Simulation summary

Sc2FeRh5B2 in P4/mbm
functional: DFT-r2SCAN
field gradient Vzz (Sc): -1.62 ×10²¹ V/m²
field gradient's asymmetry (Sc): 0.84
quadrupole coupling size (Sc): 8.60 MHz
highest NQR line (Sc): 1.70 MHz
field gradient Vzz (Fe): -0.39 ×10²¹ V/m²
field gradient's asymmetry (Fe): 0.00

trigonal barium antimonate in P-31m
functional: DFT-HSE06
calculated band gap: 4.83 eV

orthorhombic V2RhPd2Pt in Pmc2_1
functional: DFT-r2SCAN
states at the Fermi level: 0.81 per eV per atom

orthorhombic SnO(SeO3) in Ima2
functional: DFT-r2SCAN
calculated least direct gap with spin-orbit coupling: 3.59 eV

triclinic C16H12ClFO2S in P-1
functional: r2SCAN+rVV10 shifted to the HSE06 gap
onset of direct absorption at 1 per μm: 3.50 eV
calculated onset above band gap: 0.05 eV
onset of direct absorption at 10 per μm: 3.57 eV
direct absorption at 589 nm: 0.00 per μm
efficiency of an ideal solar cell 0.5 μm thick by direct absorption: 1.3 %

triclinic C8H9I3O2Te in P-1
functional: r2SCAN+rVV10 shifted to the HSE06 gap
calculated onset above band gap: 0.16 eV
onset of direct absorption at 10 per μm: 2.41 eV
direct absorption at 589 nm: 0.00 per μm
efficiency of an ideal solar cell 0.5 μm thick by direct absorption: 13.9 %

monoclinic ZnMnAs2O7 in P2_1/c
functional: r2SCAN+U
elastic constant (C11): 209 GPa
elastic constant (C12): 106 GPa
elastic constant (C13): 91.6 GPa
elastic constant (C22): 161 GPa
elastic constant (C23): 85.0 GPa
elastic constant (C33): 158 GPa

tetragonal SrIn2Al2 in I4/mmm
functional: DFT-r2SCAN
shear modulus: 24.8 GPa
Young's modulus: 63.9 GPa
Poisson ratio: 0.29
density: 4.84 g/cm³
hydrostatic bulk modulus: 49.5 GPa
universal anisotropy index: 0.70